With rev-vdW-DF2//r2SCAN+rVV10, we obtain for HCHO/H/Si₀.₅Ge₀.₅(100)-(2×1) with 1 ML H, i.e. one H per surface dimer atom (adsorbed as the whole molecule, 0.82 per square nanometre) (remark: not checked against measurements; one random arrangement of the alloy; at best metastable, as a reacted form is lower in r2SCAN+rVV10) an energy of adsorption, negative when adsorption is favorable of -0.23 eV. With rev-vdW-DF2, we obtain for dmbd adsorbed on Ru(10-11) (dmbd: 2,3-dimethylbutadiene) (remark: this method missed its lab check) an Ead (negative = bound) of -2.74 eV and an energy of formation from CH₄(g) and H₂(g) of 3.06 eV.